Simulation summary

formula  space group  theory  result  measured
Sc3Cu2Ga intermetallic  Fd-3m  DFT (r2SCAN)  ρ_calc 5.25 g cm⁻³; E_compound − E_competing phases 56 meV per atom; atomization energy per atom 4.15 eV atom⁻¹; electronic DOS g(EF) 0.48 per eV per atom  -
K2TaVN4 (potassium tantalum vanadium nitride)  Pbca  DFT (r2SCAN)  ρ_calc 4.48 g cm⁻³; E_compound − E_competing phases 4 meV per atom; atomization energy per atom 5.22 eV atom⁻¹  -
LiNb2O4H  R-3m  DFT (r2SCAN)  ρ_calc 5.69 g cm⁻³; E_compound − E_competing phases 25 meV per atom; atomization energy per atom 5.84 eV atom⁻¹  -
NiAu3 intermetallic  P4/mmm  DFT (r2SCAN)  ρ_calc 17.16 g cm⁻³; E_compound − E_competing phases 54 meV per atom; atomization energy per atom 3.68 eV atom⁻¹; electronic DOS g(EF) 0.20 per eV per atom  -
Sr4La2Co2TiO11  Immm  DFT (r2SCAN)  ρ_calc 5.79 g cm⁻³; E_compound − E_competing phases 17 meV per atom; atomization energy per atom 5.93 eV atom⁻¹  -
Cr2TiO5 (chromium titanium oxide)  P-1  r2SCAN+U  ρ_calc 4.71 g cm⁻³; E_compound − E_competing phases 9 meV per atom  -
CdHfN2 (cadmium hafnium nitride)  R-3m  r2SCAN+rVV10  ρ_calc 10.54 g cm⁻³; E_compound − E_competing phases 117 meV per atom; atomization energy per atom 5.43 eV atom⁻¹  -
Ir2As2TeSe  P2_1  r2SCAN+rVV10  ρ_calc 10.95 g cm⁻³; E_compound − E_competing phases 32 meV per atom; atomization energy per atom 4.93 eV atom⁻¹  -
KSnF3  P212121  r2SCAN+rVV10  ρ_calc 3.88 g cm⁻³; E_compound − E_competing phases 45 meV per atom; atomization energy per atom 4.11 eV atom⁻¹  -
Ag7Hg4AlSn3TcTe8Se8  P1  r2SCAN+rVV10  ρ_calc 6.44 g cm⁻³; E_compound − E_competing phases 133 meV per atom; atomization energy per atom 2.92 eV atom⁻¹  -
AlV(P2O7)2  P2_1/c  r2SCAN+rVV10  ρ_calc 3.05 g cm⁻³; E_compound − E_competing phases 20 meV per atom; atomization energy per atom 5.65 eV atom⁻¹  -
Y3Nb2Si3 (yttrium niobium silicide)  P6_3/mcm  DFT (r2SCAN)  ρ_calc 5.47 g cm⁻³; atomization energy per atom 5.56 eV atom⁻¹; electronic DOS g(EF) 0.493 per eV per atom  -
B1 rubidium fluoride  -  DFT (r2SCAN)  ρ_calc 3.88 g cm⁻³; E_compound − E_competing phases -527 meV per atom; atomization energy per atom 3.68 eV atom⁻¹  density = 3.8665 g/cm³ (NaCl structure), cohesive energy = 171.5 kcal/mol
Sr4CuFe3O12 (strontium copper iron oxide)  Im-3m  DFT (r2SCAN)  ρ_calc 5.75 g cm⁻³; E_compound − E_competing phases 12 meV per atom; atomization energy per atom 5.07 eV atom⁻¹; electronic DOS g(EF) 0.20 per eV per atom  -
TaN  R-3m  DFT (r2SCAN)  ρ_calc 15.07 g cm⁻³; atomization energy per atom 7.63 eV atom⁻¹; electronic DOS g(EF) 0.129 per eV per atom  TaN (hexagonal, P-62m): density = 14.36 g/cm³ (theoretical (X-ray) density), cohesive energy = 7.8 eV per atom (atomization enthalpy at 298 K, thermochemical cycle)
Be7H4Te5  P3  r2SCAN+rVV10  ρ_calc 4.24 g cm⁻³; E_compound − E_competing phases 13 meV per atom; atomization energy per atom 3.38 eV atom⁻¹  -
BaPdAs (barium palladium arsenide)  P2_13  DFT (r2SCAN)  ρ_calc 6.77 g cm⁻³; E_compound − E_competing phases 6 meV per atom; atomization energy per atom 4.06 eV atom⁻¹; electronic DOS g(EF) 0.28 per eV per atom  -
NiHf4Te3 (nickel hafnium telluride)  P4/nmm  r2SCAN+rVV10  ρ_calc 10.31 g cm⁻³; E_compound − E_competing phases 129 meV per atom; atomization energy per atom 5.50 eV atom⁻¹; electronic DOS g(EF) 0.40 per eV per atom  -
RbCr3O5 (rubidium chromium oxide)  P2_1/m  DFT (r2SCAN)  ρ_calc 5.07 g cm⁻³; E_compound − E_competing phases 19 meV per atom; atomization energy per atom 5.11 eV atom⁻¹  -
In8Ge7O24(CO4)  P1  revTPSS  ρ_calc 5.60 g cm⁻³  -
RbCdAs (rubidium cadmium arsenide)  P2_13  DFT (r2SCAN)  ρ_calc 4.69 g cm⁻³; atomization energy per atom 2.05 eV atom⁻¹  -
W2MoSe6 (tungsten molybdenum selenide)  P6_3/mcm  r2SCAN+rVV10  ρ_calc 8.25 g cm⁻³; E_compound − E_competing phases 8 meV per atom; atomization energy per atom 4.99 eV atom⁻¹  -
Na2W6N9 (sodium tungsten nitride)  P-62m  DFT (r2SCAN)  ρ_calc 10.95 g cm⁻³; atomization energy per atom 6.03 eV atom⁻¹; electronic DOS g(EF) 0.134 per eV per atom  -
TeO2 (tellurium dioxide)  P4_12_12  r2SCAN+rVV10  ρ_calc 5.29 g cm⁻³; atomization energy per atom 3.75 eV atom⁻¹  TeO2 (tetragonal, P41212): density = 6.018 g/cm³ (298 K, X-ray density)